DFT results

r²SCAN+rVV10 predicts that a short-circuited Al(111)/wurtzite Al0.67Sc0.33N(0001)/Al(111) capacitor (8 cation planes thick, ordered alloy with zigzag chains of the rarer cation, fcc Al strained to fit the film, abrupt single-domain model, with 1/3 H added for each outermost cation at its top interface, polarized away from the top interface, at the interface that the polarization points away from) (remark: not checked against measurements; an electrode reconstructed) has a contact density N/A for Al(film)–Al(electrode) pairs of 3.6 per nm², a closest-contact distance d_min from film-side Al to electrode-side Al of 2.88 Å, a ⟨d⟩ of Al(film)–Al(electrode) contacts of 2.88 Å, an areal density of Sc(film)–Al(electrode) contacts of 14.5 per nm², a d_min(Sc_film–Al_electrode) of 3.04 Å and a mean interfacial bond length between film Sc and electrode Al of 3.19 Å.